Si(100)-(2×1) with coadsorbed OH and H (one pair per dimer, all OH along one edge of the dimer row), band of the symmetric Mo-O stretch of O bonded to Mo (one mode per cell) at the reacting site after the step O-H* + MoO2Cl2 → O-MoO2Cl* + HCl, A_cell = 1.2 nm² by PBEsol (remark: the product may have lower forms) => wave number (harmonic) 994 1/cm
gas-phase reaction RuCpMe(CO)2 → RuCp(CO)2 + Me by CCSD(T)//PBE0-D3(BJ) (remark: not checked against measurements) => bond dissociation enthalpy at 298 K 239.6 kJ mol⁻¹
gamma-CuTi, monocrystalline with (100) top facet, current flow along [010], zero surface specularity by r²SCAN + a Boltzmann size-effect model (remark: not checked against measurements; its bulk resistivity comes from a calculation that missed its lab check) => 295 K resistivity of a square nanowire, 5 nm × 5 nm cross-section 34.0 μΩ-cm, 295 K resistivity of a square nanowire, 10 nm × 10 nm cross-section 24.8 μΩ-cm, 295 K resistivity of a square nanowire, 20 nm × 20 nm cross-section 20.2 μΩ-cm
TiN(100) (clean surface), imidazole adsorbed, slab cell with a surface area of 1.16 nm² by optB88-vdW//r²SCAN+rVV10 (remark: not checked against measurements; its electronic state is in doubt) => E_ads of the molecule (negative = bound) -1.11 eV
adsorbate-free Co(0001), surface Co atom (bonded to H and 9 Co, and to S of the adsorbate; 0.1 Å above the adsorbate-free surface's top heavy atom) beside the adsorbed product of the step EtSH → SEt* + H* (EtSH dissociates at a bond to H), coverage 1.19 × 10¹⁴ cm⁻² by r²SCAN on r²SCAN+rVV10 geometries (remark: the product may have lower forms) => ground-state partial charge on Co from Bader analysis 0.16 e, QTAIM charge of Co in the presence of the core hole, including the hole's charge 0.04 e, Co atomic spin moment (ground state) 1.68 μ_B, site-resolved Co spin moment after core-hole creation 0.42 μ_B
Cu2O(100) with 5.6 bridging OH per nm² (a model of copper's native oxide), reaction [C4H9O3P]H* + Hf(NMe2)4 → [C4H9O3P]Hf(NMe2)3* + HNMe2 (Hf(NMe2)4 = tetrakis(dimethylamido)hafnium) at a full inhibitor layer of butylphosphonic acid (bound by BuPO3H2 + OH* → PC4H10O3* + H2O; 5.6 per nm²), 1.43 nm² cell by optB88-vdW//r²SCAN+rVV10 (remark: not checked against measurements; from a constrained structure, not a true saddle) => transition-state energy relative to the separated reactants 4.90 eV, barrier height measured from the adsorbed state 5.65 eV
gas-phase dissociative electron attachment e⁻ + GaBr3(NCMe) → GaBr2(NCMe)⁻ (as loosely held pieces) + Br, NCMe: acetonitrile by B2GP-PLYP-D3(BJ)//ωB97X-D3(BJ) (remark: not checked against measurements) => 0 K thermochemical limit for the reaction 0.78 eV
rearranged form of amorphous SiO2 with F, one impact of a neutral 35 eV Ar atom, incident along the normal, aimed at a point 0.1 Å from the middle of the widest gap between the top atoms, on a line that passes 1.84 Å from F 0.5 Å below the top and 1.56 Å from O 1.2 Å below the top, slab at 0 K, depths below the host's highest atom, negative above it by r²SCAN molecular dynamics (remark: the total energy wasn't well conserved; one trajectory, not a mean; a learned potential made the glass) => kinetic energy of the target slab 1 fs into the simulation 0.00 eV, kinetic energy of the target slab 6 fs into the simulation 0.00 eV, kinetic energy of the target slab 11 fs into the simulation 0.01 eV, kinetic energy of the target slab 16.1 fs into the simulation 0.23 eV, kinetic energy of the target slab 21.6 fs into the simulation 1.78 eV, kinetic energy of the target slab 27.3 fs into the simulation 4.35 eV